Computed values

crystal  space group  system  theory  median phonon mean free path for heat conduction [nm]  v_median of heat-carrying phonons [km s⁻¹]  τ_median of heat-conducting phonons [ps]
Ba2Hf3S8  C2/m  at 600 K  r2SCAN+rVV10  26  2.1  11
TiAl3  I4/mmm  at 300 K  r²SCAN  34  3.6  10
GeIrS  P2_1/c  at 300 K  r²SCAN  120  2.8  40
BaZn2Sb2  Pnma  at 300 K  r2SCAN+rVV10  12  1.6  8.1
Sr2SnO(PO4)2  C2/c  at 600 K  r²SCAN  1.5  2.2  0.81
In2AlVO6  R3  at 300 K  r2SCAN+U  60  3.4  15
GeSi3O8  P3221  at 300 K  r²SCAN  41  3.5  11
MnTiTeO6  P-31c  at 600 K  r2SCAN+U  10  3.2  3.3
MgPtF6  R-3  at 300 K  r²SCAN  36  2.8  13
La3AgSnSe7  P6_3  at 600 K  r2SCAN+rVV10  13  1.9  6.9
Mg4VO5  I4/m  at 300 K  r2SCAN+U  71  5.4  11
Ag2InGaS4  I-4  at 300 K  r²SCAN  15  1.6  8.6
breathing pyrochlore CuInCr4Se8  -  at 300 K  r²SCAN  85  2.3  32
Zn3Ga2Cr12S24  I-4m2  at 600 K  r²SCAN  100  3.3  23
Ba5Y8Zn4O21  I4/m  at 600 K  r²SCAN  20  2.8  5.0
WO2F2  Cmcm  at 600 K  r2SCAN+rVV10  3.1  3.0  0.92
Rb2CoSe2  Ibam  at 300 K  r2SCAN+rVV10  13  1.5  6.3
MnCN2  R-3m  at 300 K  r²SCAN  15  3.5  4.0
C15 TaCo2  Fd-3m  at 600 K  r²SCAN  7.2  2.2  3.8
Cu2RhF6  Pnnm  at 300 K  r²SCAN  13  1.9  5.4
Cu2PdO4  P-1  at 300 K  r²SCAN  54  3.0  16
B4C  Cm  at 300 K  r²SCAN  390  8.7  39
MgCr5Se8  F-43m  at 600 K  r²SCAN  21  2.3  7.9
Ge4SeS3  P-1  at 600 K  r2SCAN+rVV10  15  2.0  6.5